First-principles data

Calculations on Li4TiGeO6 (C2/m, #12) with HSE06 hybrid DFT yield a calculated smallest valence-to-conduction band separation at the same k-point of 4.93 eV.
Calculations on CoZrCl7 (cobalt zirconium chloride) (C2/m, #12) with r2SCAN+rVV10 yield a ρ of 3.01 g/cc, an energy relative to competing phases of 22 meV atom⁻¹ and an E_coh per atom of 3.84 eV atom⁻¹.
With r2SCAN+rVV10, we obtain for SeO2 (Pbca, #61) a calculated E_gap of 2.54 eV.
Calculations on SrInPO4 (Pnma, #62) with r2SCAN+rVV10 yield a calculated Kane energy parameter of the lowest vertical band-to-band transition of 2.90 eV.